DFT results

We ran r2SCAN+rVV10 on CrGa2SbTe3 (R3m) and found that its calculated density is 5.84 g/cc and its atomisation energy per atom is 3.21 eV atom⁻¹.

When RhSbTe (Pca21) is calculated with HSE06, the calculated direct gap Eg^dir is 0.90 eV.

When Ti4C3S (P3m1) (no spin) is calculated with r²SCAN, the calculated density is 4.77 g/cc, the atomisation energy per atom is 6.74 eV atom⁻¹ and the D(EF) is 0.161 per eV per atom.

We ran r2SCAN+U on BeMn2O4 (P21/c) and found that its formation enthalpy is -2.28 eV atom⁻¹.

When CaO6Sc2Th (Pmn21) is calculated with HSE06, the calculated bandgap is 5.94 eV.

We ran HSE06 on BeMoN2 (Pnnm) and found that its calculated direct gap Eg^dir is 2.36 eV.

When Li7Mn3N6 (P-31m) is calculated with r²SCAN, the formation enthalpy is -0.51 eV atom⁻¹.

When B4Ni2V4Zn (Immm) is calculated with r²SCAN, the net magnetization is 0.00 Bohr magnetons per atom.

When Gd5KS6 (P-3m1) is calculated with r²SCAN, the net magnetization is 0.60 Bohr magnetons per atom.

When AgCs2F6Ir (Fm-3m) is calculated with HSE06, the calculated direct gap Eg^dir is 3.58 eV.

When Ag2F6Ni (P21/c) is calculated with r²SCAN, the atomic volume is 13.4 Å³ per atom.

When AlNiO3 (R3) is calculated with HSE06, the calculated direct gap Eg^dir is 1.96 eV.

We ran r2SCAN+rVV10 on BrI2Rb (P213) and found that its calculated density is 4.22 g/cc, its E_hull (compound itself excluded from the hull) is 27 meV atom⁻¹ and its atomisation energy per atom is 2.29 eV atom⁻¹.

When LiCoAsO4 (Imma) is calculated with r2SCAN+U, the net magnetization is 0.00 Bohr magnetons per atom.

We ran HSE06 on K2OsSnH6 (Fm-3m) and found that its calculated bandgap is 1.70 eV.

When As2Se2Te (Cm) is calculated with HSE06+D3, the calculated direct gap Eg^dir is 0.99 eV, the calculated density is 5.68 g/cc and the E_hull (compound itself excluded from the hull) is 69 meV atom⁻¹.